crystal	space group	case	functional	result
Ti4WIn3	P4/mmm	neutral W vacancy, 32 atoms/cell	r2SCAN+SOC	density of states within about 0.4 eV of the Fermi energy 0.772 states/eV per atom
Zr2TiSnTe8	P2/m	Se dopant on a Te site (next to 1 Sn, 1 Ti and 1 Zr), 1 out of 16	LDA	density of states within about 0.4 eV of the Fermi energy 0.446 states/eV per atom
LaRuNAs	P4/nmm	-	HISS	density of states within about 0.4 eV of the Fermi energy 0.248 states/eV per atom
NbMoCr4	F-43m	W dopant on a Mo site, 1 out of 4	TPSS	density of states within about 0.4 eV of the Fermi energy 1.267 states/eV per atom
CaMg5Sc4	P4/mmm	neutral Sc vacancy (next to 8 Mg and 6 Sc), 40 atoms/cell	r2SCAN	density of states within about 0.4 eV of the Fermi energy 0.982 states/eV per atom
γ-SrRh2As2	-	-	HSE12s	density of states within about 0.4 eV of the Fermi energy 0.410 states/eV per atom
YZnSn	P6_3/mmc	La dopant on an Y site (next to 6 Zn), 1 out of 12	HSE06	density of states within about 0.4 eV of the Fermi energy 0.151 states/eV per atom
Sr2MgIn3Al4	P-4m2	Sn dopant on an Al site (site 1 of 3), 1 out of 16	HSE06	density of states within about 0.4 eV of the Fermi energy 0.227 states/eV per atom
Zr3Nb3C2N4	P4mm	Ta dopant on a Nb site (site 1 of 3), 1 out of 12	r2SCAN+rVV10	density of states within about 0.4 eV of the Fermi energy 0.340 states/eV per atom
Ta5Nb2C7	R-3m	Cl dopant on a C site (site 3 of 4), x_Cl = 4.76%	HSE06	density of states within about 0.4 eV of the Fermi energy 0.263 states/eV per atom
ordered Mg2.5Zn0.5Ga	P6_3/mmc	-	HSE06	density of states within about 0.4 eV of the Fermi energy 0.238 states/eV per atom
Sc4IrNi2Zn	R-3m	neutral Zn vacancy, 32-atom cell	HSE06	density of states within about 0.4 eV of the Fermi energy 0.425 states/eV per atom
Pd14CuBi	Amm2	neutral antisite Cu on the Pd sublattice (site 2 of 7), 32 atoms/cell	r2SCAN+SOC	density of states within about 0.4 eV of the Fermi energy 1.195 states/eV per atom
ordered ZrIn0.5Al0.5	P4/mmm	-	WC	density of states within about 0.4 eV of the Fermi energy 0.663 states/eV per atom
CoPtAl2	P4/mmm	-	r2SCAN	density of states within about 0.4 eV of the Fermi energy 0.357 states/eV per atom; Hill shear modulus 107.6 GPa; Hill-averaged Young's modulus 274.2 GPa; νH 0.274; longitudinal acoustic velocity (polycrystalline average) 5.910 km s⁻¹; polycrystalline transverse sound velocity 3.296 km s⁻¹
ScRuGa5	P4/mmm	-	r2SCAN+D3(BJ)	density of states within about 0.4 eV of the Fermi energy 0.343 states/eV per atom